At the r2SCAN+rVV10 with the gap of HSE06, with independent particles level, NaLi7Mg4Cd4Bi8 (I-4m2) shows a film's extinction coefficient k at 365 nm of 2.37 and a film's refractive index n at 365 nm of 3.98.